First-principles data

crystal & space group & case & functional & remark & result \\
\hline
H at an interstitial site in amorphous In-Ga-Zn oxide (In:Ga:Zn = 3:2:1 at. ratio) & - & 174-atom sample no. 7 & r2SCAN + transition-state theory & a learned potential made the glass; not checked against measurements & ratio of the proton's diffusivity to the deuteron's (at 100 °C) 1.4; ratio of the proton's diffusivity to the deuteron's (at 200 °C) 1.4; ratio of the proton's diffusivity to the deuteron's (at 300 °C) 1.4; ratio of the proton's diffusivity to the deuteron's (at 400 °C) 1.4 \\
the gas-phase dissociation WPhF5⁻ → WF5 + Ph⁻ & - & - & ωB97M-V//ωB97X-D3(BJ) & not checked against measurements & dissociation energy at 0 K 4.50 eV \\
pristine TiN(100) & - & O atom (bonded to C and Si, and to Ti of the surface) of intact adsorbed SiMe3(OMe), coverage 0.86 per nm² & r2SCAN on r2SCAN+rVV10 geometries & the hole is probably overscreened in this small cell & Bader charge of O (with the core hole, counting its charge) -0.83 e; adsorbate's gain of Bader electrons with the core hole (which overstates the charge transfer) 0.50 \\
ZrO$_2$ in the polar orthorhombic (Pca2₁) phase with anion-site N (3.12%) and compensating vacancies on 1.56% of the O sites & - & stress-free, Zr32O61N2 cell, uniform polarization reversal through the tetragonal structure & r2SCAN meta-GGA & the same calculation in r2SCAN+rVV10 missed its lab check; real films switch at far lower fields & intrinsic coercive field from the path's steepest slope (forward) 9.0 MV/cm; intrinsic coercive field from the path's steepest slope (backward) 6.6 MV/cm \\
adsorbed Sn cluster of size n = 2 on Co(0001) & - & lowest flat-lying form & RPBE & - & shortest Sn-Sn distance within the cluster 3.18 Å; shortest distance to a surface Co atom 2.62 Å; net Bader charge on the cluster 0.52 e; net Hirshfeld spin moment on the cluster 0.4 μB; adhesion energy against the free cluster frozen in this shape (positive if bound) 4.91 eV \\
α-aluminum(III) oxide & R$\bar{3}$c & $\mathrm{C_{O}}$-$\mathrm{C_{Al}}$ associate, charge +3, atom: O with 1 C at 1.38 Å and 2 Al at 1.91 to 2.12 Å, 1.4 Å from the defect & HSE06 ΔSCF on r2SCAN geometries & such values missed their lab check & core-level O 1s binding-energy shift (relative to the perfect crystal) 2.66 eV \\
non-crystalline Si$_3$N$_4$ with 4.3 surface NH$_2$ and 4.3 surface NH per square nanometer & - & reaction HCOOH → O2CH* + H* (by O-H scission, opening one of the surface's Si-N bonds), 1.16 nm² cell & ωB97M-V//r2SCAN+rVV10 & r2SCAN+rVV10 missed its lab check on barriers; its edge-sharing tetrahedra may be unusually reactive; one patch of a glass that a learned potential made; the saddle may be that of another motion; the slab has a lower form & activation barrier (from the adsorbed state) 0.37 eV; transition-state energy (relative to the separated reactants) -0.54 eV; largest barrier from a minimum on the path itself 0.50 eV \\
HfO$_2$ with the monoclinic P21/c structure, Sr acceptors on 3.12% of the cation sublattice, O-site vacancies (1.56%) providing charge compensation & - & clamped to the polar phase's (001) plane at +2% biaxial strain, in its own lowest orientation, one quasi-random Hf31SrO63 cell & DFT (PBEsol) & not checked against measurements & shortest edge of the pseudocubic cell 5.123 Å; middle edge of the pseudocubic cell 5.131 Å; longest edge of the pseudocubic cell 5.345 Å \\
SiHCl on the Ni/Si-terminated (111) surface of NiSi & - & - & rev-vdW-DF2 & this method missed its lab check & formation energy (against SiH4(g), HCl(g) and H2(g)) -1.65 eV \\
non-crystalline SiO$_2$ with 4.1 OH nm⁻², on which O-H* + WF$_6$ → O-WF$_5$* + HF has taken place & - & reaction WF5* + H2 → WHF4* + HF, 1.45 nm² cell, gas at 10 Pa & transition-state theory on rev-vdW-DF2//r2SCAN+rVV10 & not checked against measurements; one patch of a glass that a learned potential made; the reference surface relaxed to a lower form; the slab has a lower form & Arrhenius activation energy of the reaction from the adsorbed state (250 °C) 1.66 eV; log10 of the rate constant of the reaction from the adsorbed state in s⁻¹ (250 °C) -6.2; log10 of the reverse rate constant in s⁻¹ (250 °C) 10.4; log10 of the reaction probability per collision (250 °C) -19.2 \\
bare Ru(0001) & - & reaction HexSH → C6H13S* + H* (HexSH = hexanethiol), 1.01 nm² cell, gas at 10 Pa & transition-state theory on optB88-vdW//r2SCAN+rVV10 & r2SCAN+rVV10 missed its lab check on sticking probabilities; an upper limit; no saddle was found & log10 of the reaction probability per collision (250 °C) 0.0 \\
Al-O bond-breaking reaction in aqueous etching of Al silicate by the Cl⁻ ion (cluster model Al(OH)$_2$(H$_2$O)-OSi(OH)$_3$) & - & 3 further explicit waters, etchant at 1 mol/L, a path on which the metal first binds the new group & LC-ωPBE-D3(BJ)/SMD//B3LYP-D4 & this method missed its lab check; includes the metal's uptake of water; the metal may hold too few waters; forms with a further bridge, which can be much lower, were left out & Gibbs energy of the reactant complex relative to the separated reactants (25 °C) -18.8 kJ/mol; Gibbs energy of the first transition state relative to the separated reactants (Al-Cl forms and H transfer, 25 °C) 32.2 kJ/mol; Gibbs energy of the intermediate relative to the separated reactants (with the bond whole and a new group other than water on the metal, 25 °C) 19.4 kJ/mol; Gibbs energy of the second transition state relative to the separated reactants (Al-O breaks, 25 °C) 35.0 kJ/mol; Gibbs energy of the product complex relative to the separated reactants (25 °C) 10.0 kJ/mol \\
CoAl(110) slab with Al/Co termination carrying adsorbed Al(N(CH$_3$)$_2$)Cl$_2$ & - & - & rev-vdW-DF2 & some starts fell apart, so it may be short-lived & zero-point energy change on adsorption 0.02 eV; net Bader charge on the adsorbate -0.24 e; work function change on adsorption (one adsorbate per 0.91 nm²) 0.09 eV; highest harmonic wavenumber of the adsorbate 3017 cm-1 \\
the Σ41 (443)[1-10] symmetric tilt grain boundary in CsCl-type RuAl & - & - & r2SCAN + Landauer transport & this method missed its lab check on pure metals' clean boundaries & specific resistance 1.34 fΩ m²; mean electron reflection probability 65.0 %; Landauer conductance per area 0.4865 ×10¹⁵ S/m² \\
model 4 of SiO$_2$ on polar 4H-SiC surfaces & - & added O atom (bonded to 1 H at 0.96 Å and 1 C at 1.40 Å with an angle of 110°; 0.5 Å into the amorphous SiO2 from the interface at the Si face (0001) of 4H-SiC) at a C dangling bond (backed by three C, a C on a Si site of the top layer) with added OH (charge 0; 0.2 Å into the amorphous SiO2 from the interface at the Si face (0001) of 4H-SiC) in a stack & r2SCAN ΔSCF on HSE06 geometries & atoms' shifts narrowly missed their lab check; one small model of the interface & core-level O 1s binding-energy shift (relative to the mean line inside the amorphous SiO2 without the defect) -0.36 eV \\
amorphous In-Ga-Zn oxide (In:Ga:Zn = 1:4:1) & - & O atom (bonded to 1 In, 1 Ga and 2 Zn at 1.84 to 2.17 Å), defect-free, quenched sample 1 & r2SCAN with semicore states & such values missed their lab check; a learned potential made the glass & quadrupole coupling C_Q of ¹⁷O -3.25 MHz \\
rock salt lanthanum monosulphide & Fm$\bar{3}$m & r2SCAN structure & HSE06 hybrid DFT & without dispersion, so weakly bound layers or chains may lie too far apart & product ρλ of resistivity and mean free path (constant mean free path) 11.3 ×10⁻¹⁶ Ω m² \\
amorphous oxide of In and Zn in the atomic ratio 5:1 & - & O atom (bonded to 3 In and 1 Zn; 2.86 Å from the defect) at interstitial H (charge -1; as a hydroxyl; nearest metals In at 2.6 Å, In at 2.7 Å, In at 2.8 Å, In at 2.9 Å and In at 2.9 Å) & HSE06 on r2SCAN geometries & such values missed their lab check; a learned potential made the glass; it may ionize in a larger cell; metals trap two of the electrons, and in HSE06 such forms are almost never as stable as charge +1; includes a lasting rearrangement of the glass & quadrupole coupling C_Q of ¹⁷O 2.73 MHz \\
wurtzite-type Al$_{0.75}$Sc$_{0.25}$N with lanthanum substituted on 8.33% of the cation sites & - & (0001) film at +2% biaxial strain, one quasi-random Al32Sc12La4N48 cell & DFT-LDA & the same calculation in r2SCAN+rVV10 missed its lab check & optical permittivity perpendicular to c 5.77; optical permittivity along c 5.97 \\
NbCl$_5$ adsorbed on the Si-terminated NbSi$_2$(10$\bar{1}$2) surface & - & - & RPBE//rev-vdW-DF2 & the same calculation in rev-vdW-DF2 missed its lab check & adsorption energy (negative if bound) -0.85 eV; formation energy (against Nb(s), HCl(g) and H2(g)) -4.14 eV \\
SiO$_2$ on pseudomorphic Si$_{0.5}$Ge$_{0.5}$(001) with the in-plane lattice constant of Si & - & Si dangling bond (backed by two Si and one Ge, a centre of the Pb family) near the interface, 0.9 Å into the Si0.5Ge0.5 from interface 1, total charge 0, reaction: Si• + H2 → Si-H + H & HSE06 hybrid DFT & one path at one site in one model; the released atom ends up bonded, not free; this method missed its lab check & energy of the transition state relative to the neutral dangling bond alone and H2 in the gas 1.25 eV; reaction energy from separated reactants to separated products 1.11 eV \\
single Ru adatom on W(110) with Ge in a quarter of its top layer & - & - & r2SCAN+rVV10 & the added element's arrangement is assumed & distance to the nearest W atom (at the easiest hop's saddle) 2.25 Å; height above the clean surface's outermost atom (at the easiest hop's saddle) 1.43 Å; Bader charge (at the easiest hop's saddle) -0.45 e; magnitude of its Hirshfeld spin moment (at the easiest hop's saddle) 0.24 μB \\
the reactant complex of the gas-phase insertion MoCl5 + SiH2 → Mo(SiH2Cl)Cl4 & - & doublet & ωB97X-D3(BJ) & - & entropy at 298 K and 1 bar relative to the separated reactants -156.3 J/(mol K); Mo-H distance (additional bond between the two reactants) 1.81 Å; Mo-H Mayer bond order (additional bond between the two reactants) 0.52; total Hirshfeld charge on the first reactant's atoms 0.00 e; net spin population on the first reactant's atoms 1.06 \\
gas-phase dissociation SnEtCl2 → SnEtCl + Cl & - & - & r2SCAN-D4//ωB97X-D3(BJ) & not checked against measurements & bond dissociation energy at 0 K 2.84 eV \\